Zr3VRu4 [Im-3m, cubic] was studied in DFT-r2SCAN, where its ρ equals 9.194 g cm⁻³, its ⟨dNN⟩ equals 2.775 Å, its lattice parameter a equals 6.409 Å, its mean bond length at the V site for 8-fold coordination equals 2.775 Å and its mean bond length at the Zr site for 8-fold coordination equals 2.775 Å.
Hg2MgSe2Te [Immm] was studied in DFT-HSE06, where its theoretical electronic band gap equals 0.00 eV.
Within DFT-r2SCAN, Al7P3As3Sb [R3m, rhombohedral] (constrained to the Ga7P3As3Sb lattice) is found to have a ⟨dNN⟩ of 2.414 Å and a mean distance d_avg of the 4 nearest atoms from the Al site of 2.445 Å.
N3Cl [Cmc21, orthorhombic] (external pressure of 2 GPa) was studied in PET-OMAD-S+D3(BJ) (machine-learned potential) (remark: doubtful: it relaxed to a cell whose proportions differ from the given one's by over 8%), where its volume equals 14.1 A^3/atom.
Within AM05, Nb3Ga2 [P4/mbm, tetragonal] is found to have a density of states within about 0.2 eV of the Fermi energy of 0.418 states/eV per atom.
In experiments on CuSbS2 (Pnma), the optical gap is 1.5 eV (surface oxidised to antimony oxide, optical measurements). chalcostibite CuSbS2 [Pnma, orthorhombic] (+2.4% (100) biaxial strain, out-of-plane dimension fixed) was studied in N12-SX, where its theoretical electronic band gap equals 1.37 eV.
Within N12, Sr2ZnAsBi [Cmc21] is found to have a theoretical electronic band gap of 0.00 eV.
Li2ReBr4Cl2 [P-1, triclinic] was studied in optB86b-vdW (remark: not the ground state; doubtful), where its harmonic mean of the directional hole effective masses equals 1.913 m₀.
CrPbS2 [R-3m, rhombohedral] was studied in HSE12s, where its net magnetization equals 0.74 Bohr magnetons per atom.
Mg2SiO4 [P-3m1, trigonal] ((0001) plane strained biaxially by +1.5%) was studied in DFT-r2SCAN, where its εzz (z normal to the (0001) plane) equals -0.539 %.
InSnO3 [P-31m, trigonal] was studied in SCAN, where its theoretical direct band gap equals 1.692 eV.
Within HISS, HfAl2 [P6/mmm, hexagonal] is found to have a density of states within about 0.4 eV of the Fermi energy of 0.372 states/eV per atom and a highest Gamma-point phonon wavenumber of the calculated cell of 436.3 1/cm.
BaPtTeO6 [P312, trigonal] was studied in DD-r2SCANH, where its theoretical direct band gap equals 4.952 eV.
Within DFT (LDA), TiSiC2 [Pmc21, orthorhombic] is found to have a theoretical direct band gap of 0.524 eV.
Rb3NbSeTe3 [R3m, rhombohedral] ((0001) plane strained biaxially by -1.2%) was studied in DFT-r2SCAN, where its lattice parameter a equals 12.46 Å, its c equals 7.402 Å, its ρ equals 4.057 g cm⁻³, its ⟨dNN⟩ equals 2.839 Å, its minimum first-shell distance around Se equals 2.372 Å and its maximum distance from Se to its first-shell neighbors equals 2.372 Å.
K3TlIn2I6 [Cm, monoclinic] was studied in DFT-r2SCAN, where its harmonic mean of the directional hole effective masses equals 1.306 m₀, its highest Gamma-point phonon wavenumber of the calculated cell equals 111.8 1/cm and its mixing energy relative to KTlI2 and KInI2 in the R3m structure equals -0.015 meV per atom.